First-principles data

formula	symmetry	system	method	result
YSc2InN4	I4/mmm	-	DFT (PBEsol)	G_VRH 122.2 GPa; polycrystalline Young's modulus (Hill) 301.8 GPa; single-crystal elastic constant C11 342.1 GPa; single-crystal elastic constant C12 100.2 GPa; single-crystal elastic constant C13 120.2 GPa
ScSbF6	C2/m	-	hybrid DFT (HSE06)	computed smallest direct gap 5.755 eV
Ba2IrZnN	P4/mmm	-2% uniaxial strain parallel to [110]	rev-vdW-DF2	average DOS within approximately ±0.2 eV of the Fermi level 0.481 states/eV per atom; strain energy per atom 0.934 meV atom⁻¹; σ_uniaxial (tensile > 0) -0.601 GPa
Ag2PdS2	Cmc2_1	keeping the Na2PdS2 lattice	hybrid DFT (HSE06)	computed smallest direct gap 1.523 eV
AlNiF6	R-3	-	PET-OMat-S (machine-learned potential)	cell volume per atom 11.5 Å^3/atom
Li2MgPbSe4	I-4	-	hybrid DFT (HSE06)	volumetric mass density 4.400 g/cc; average nearest-neighbour interatomic distance 2.562 Å; unit-cell parameter a 6.006 Å; c 11.74 Å; mean distance between the lead site and the 4 closest atoms 2.629 Å
MnFe7	Fm-3m	-	r²SCAN+rVV10	formation energy 0.12 eV per atom
Y2Sc2GaN5	Immm	keeping the Y2Sc2InN5 lattice	hybrid DFT (HSE06)	average nearest-neighbour interatomic distance 2.288 Å; mean distance between the gallium site and the 6 closest atoms 2.322 Å